Al(Me-amd)(CH3)2 adsorbed on Al-terminated RuAl(100), Me-amd: N,N'-dimethylacetamidinate by optB88-vdW//rev-vdW-DF2 (remark: the same calculation in rev-vdW-DF2 missed its lab check on binding energies) => adsorption free energy in the harmonic approximation at 200 °C and 10 Pa -0.13 eV, adsorption free energy in the harmonic approximation at 300 °C and 10 Pa 0.25 eV, adsorption free energy in the harmonic approximation at 400 °C and 10 Pa 0.63 eV